DFT results

r2SCAN+rVV10 run on monoclinic (P21/c) ZrO2 with In on 12.5% of the cation sites and Nb on 12.5% of the cation sites, stress-free, one quasi-random Zr24In4Nb4O64 cell finished: lattice angle β = 98.8 deg, cell volume normalised by the number of cation sites = 34.77 Å^3
r2SCAN+rVV10 run on Ge-doped m-Hf0.5Zr0.5O2 (space group P21/c), 6.25 cat.% Ge, with uncompensated O vacancies at 1.56% of O sites, zero pressure, one Hf15Zr15Ge2O63 SQS finished: lattice angle β = 98.9 deg, cell volume normalised by the number of cation sites = 34.60 Å^3
r2SCAN+rVV10 run on V:HfO2, monoclinic P21/c, with V on 12.5% and compensating vacancies on 3.12% of the cation sites, zero pressure, one Hf27V4O64 SQS finished: lattice angle β = 98.2 deg, cell volume normalised by the number of cation sites = 34.00 Å^3
r2SCAN+rVV10 run on P21/c monoclinic phase of Hf0.5Zr0.5O2 with Ge dopants occupying 3.12% of cation sites, zero pressure, one Zr16Hf15GeO64 SQS finished: lattice angle β = 99.0 deg, cell volume normalised by the number of cation sites = 34.59 Å^3
r2SCAN+rVV10 run on cadmium-doped Hf0.5Zr0.5O2, monoclinic P21/c polymorph, 6.25% cation-site substitution, 3.12% of O sites vacant as compensation, zero pressure, one Hf15Zr15Cd2O62 SQS finished: lattice angle β = 99.3 deg, cell volume normalised by the number of cation sites = 34.86 Å^3
r2SCAN+rVV10 run on neodymium-doped HfO2, monoclinic P21/c polymorph, 6.25% cation-site substitution, 1.56% of O sites vacant as compensation, zero pressure, one Hf30Nd2O63 SQS finished: lattice angle β = 98.9 deg, cell volume normalised by the number of cation sites = 34.74 Å^3
r2SCAN+rVV10 run on monoclinic (P21/c) ZrO2 with Bi on 18.8% of the cation sites and compensating vacancies on 4.69% of the O sites, stress-free, one quasi-random Zr26Bi6O61 cell finished: lattice angle β = 98.9 deg, cell volume normalised by the number of cation sites = 36.46 Å^3
r2SCAN+rVV10 run on Hf0.5Zr0.5O2:Lu,Ta (3.12 and 3.12 cat%, respectively) in the monoclinic P21/c phase, zero pressure, one Hf15Zr15LuTaO64 SQS finished: lattice angle β = 99.2 deg, cell volume normalised by the number of cation sites = 34.63 Å^3
r2SCAN+rVV10 run on Hf0.5Zr0.5O2:Lu,Ta (6.25 and 6.25 cat%, respectively) in the monoclinic P21/c phase, zero pressure, one Hf14Zr14Lu2Ta2O64 SQS finished: lattice angle β = 99.2 deg, cell volume normalised by the number of cation sites = 34.65 Å^3
r2SCAN+rVV10 run on magnesium-doped Hf0.5Zr0.5O2, monoclinic P21/c polymorph, 3.12% cation-site substitution, 1.56% of O sites vacant as compensation, epitaxially strained to the (001) plane of the polar phase at +1% biaxial strain, in its own lowest-energy orientation, single Zr16Hf15MgO63 SQS finished: lattice angle β = 99.1 deg, cell volume normalised by the number of cation sites = 34.77 Å^3, mean biaxial stress (tension positive) = 3.1 GPa
r2SCAN+rVV10 run on P21/c monoclinic phase of Hf0.5Zr0.5O2 with Si dopants occupying 6.25% of cation sites, zero pressure, one Hf15Zr15Si2O64 SQS finished: lattice angle β = 99.5 deg, cell volume normalised by the number of cation sites = 34.53 Å^3
r2SCAN+rVV10 run on monoclinic (P21/c) HfO2 with Y on 12.5% of the cation sites, Si on 6.25% of the cation sites and compensating vacancies on 3.12% of the O sites, stress-free, one quasi-random Hf26Y4Si2O62 cell finished: lattice angle β = 100.4 deg, cell volume normalised by the number of cation sites = 34.85 Å^3